DFT results

Within PBEsol on HSE06 geometries, In on Ga's site next to Mg on Ga's site in β-Ga2O3 in C2/m (charge +1, spin 1, on the Ga site with 6 O at a mean 2.00 Å and the Ga site with 6 O at a mean 2.00 Å, about C1 symmetry, nucleus: In with 6 O at 2.07 to 2.20 Å, part of the defect, 3.66 Å from the atom with the most spin) (remark: the isotropic part lacks core polarization) is found to have an isotropic ¹¹⁵In hyperfine coupling a of -9.80 MHz and an axial ¹¹⁵In hyperfine coupling b (A∥ = a + 2b) of 0.39 MHz.
Within PBEsol, the band of the Mo-Cl stretch of Cl bonded to Mo (mixed with the skeletal bend at Mo bonded to Cl and three O; one mode per cell) at the reacting site after the step O-H* + MoO2Cl2 → O-MoO2Cl* + HCl on GaAs(110) with OH and H coadsorbed one per site on all first-layer Ga and As atoms respectively (1.4 nm² per periodic cell) (remark: the product may have lower forms) is found to have a harmonic wavenumber of 444 cm-1.
Within PBEsol ΔSCF on HSE06 geometries, an O atom (bonded to 2 Si at 1.62 to 1.63 Å with an angle of 149°; 2.7 Å from the defect's centre; at the Si0.75Ge0.25/SiO2 interface at the channel's lower face) at a Si dangling bond (backed by two Ge and one O) with added CH3 (charge 0; 1.1 Å into the amorphous SiO2 from the Si0.75Ge0.25/SiO2 interface at the channel's lower face) in a stack of HfO2/SiO2 on strained Si0.75Ge0.25(001) lattice-matched in plane to Si (remark: atoms' shifts narrowly missed their lab check; one small model of the interface; the alloy is an ordered stand-in) is found to have a core-level O 1s binding-energy shift (relative to the same atom without the defect) of -0.10 eV, an initial-state part of the O 1s shift (relative to the same atom without the defect) of -0.11 eV and a final-state (screening) part of the O 1s shift (relative to the same atom without the defect) of 0.01 eV.
Within HSE06-D3(BJ)//r²SCAN+rVV10, the etch step (*O)2SiF2 + HF(g) + NH3(g) → (*O)SiF3 + *OH + NH3(g) (HF breaking the Si-O back bond, with NH3 as the proton's relay) on amorphous SiO2 with an OH coverage of 4.1 nm⁻² (initial first coordination shell of one Si: F at 1.58, 1.58 Å and O at 1.59, 1.61 Å, in-plane cell area 1.45 nm²) (remark: not checked against measurements; a proton is already shared or passed in the adsorbed state; one patch of a glass that a learned potential made; one site of one small amorphous model; the reference surface relaxed to a lower form; the surface is metastable, as it has a lower form) is found to have a co-adsorption energy of both molecules before reaction (negative if bound) of -1.54 eV.
a single Ag adatom at a close-packed step on vicinal Au(100) was studied in transition-state theory on r²SCAN+rVV10 (remark: this method missed its lab check on barriers), where its rate per path of hopping on the terrace (25 °C) equals 410 s⁻¹, its rate per path of hopping on the terrace (100 °C) equals 38000 s⁻¹, its rate per path of hopping on the terrace (250 °C) equals 6.8e+06 s⁻¹ and its rate per path of hopping on the terrace (400 °C) equals 1.2e+08 s⁻¹.
Co at the Ti position (CoTi) in ordered PbZr0.5Ti0.5O3 in R3m was studied in r2SCAN, where its distance from the Co atom to its nearest neighbour, O (charge -1) equals 1.94 Å, its displacement of the Co atom from the lattice site (charge -1) equals 0.14 Å, its distance from the Co atom to its nearest neighbour, O (charge -2) equals 2.02 Å and its displacement of the Co atom from the lattice site (charge -2) equals 0.06 Å.
Within HSE06 ΔSCF on r²SCAN+rVV10 geometries, a Si atom (bonded to 3 H and N; one of 3 alike) of intact adsorbed trisilylamine on bare anatase TiO2(101) (coverage 0.86 per nm²) (remark: not checked against measurements; at best metastable, as a reacted form is lower) is found to have a core-level Si 2p3/2 binding-energy shift (relative to Si bonded to 3 H and N in gaseous SiH3(NSi2H6)) of -0.24 eV.
the elementary step HCHO* → CH2* + O* at the Hf/N-terminated (100) surface of HfN was studied in optB88-vdW//rev-vdW-DF2 (remark: not checked against measurements), where its reaction energy (each species adsorbed separately) equals -0.20 eV.
tetragonal (P42/nmc) Hf0.5Zr0.5O2 with Li on 6.25% of the cation sites and compensating vacancies on 4.69% of the O sites (stress-free, one quasi-random Hf15Zr15Li2O61 cell) was studied in r²SCAN+rVV10 (remark: not checked against measurements; the tetragonal cell is distorted, and is tetragonal only on average; the cell is held, and may deform if free; nearer to cubic than to tetragonal), where its mean optical permittivity equals 4.74.
Within r²SCAN with HSE06 band edges, the B interstitial (B_{i}) in silicon carbodiimide nitride in Aea2 (remark: a lower state may be missing; the host's gap may be too narrow) is found to have a transition level below conduction band (-1/-2) of 1.53 eV.
Within HSE06, a Si vacancy with added 2 H near the interface of Si4O5N2 on Si(001) (3.4 Å into the Si from interface 1) (remark: one site in one model; a nearby site is lower; a lower state of another sort isn't counted; a broken-symmetry spin state; not checked against measurements) is found to have a binding energy (positive if bound) relative to 2 free H atoms (charge 0 before and after) of 6.50 eV and a binding energy (positive if bound) relative to 2 free H atoms (Fermi level at mid-gap of Si) of 6.50 eV.
An unsupported 1.07-nm-thick nanosheet with (111) faces, made of nickel monoaluminide in Pm-3m (13 atomic layers, Al-terminated on both sides, ordered N adlayer of 7.1 atoms/nm² on the top surface, T = 300 K, transport along [10-1]) was studied in r2SCAN (remark: not checked against measurements), where its ratio to the bulk's conductivity (at the same constant relaxation time) equals 0.258.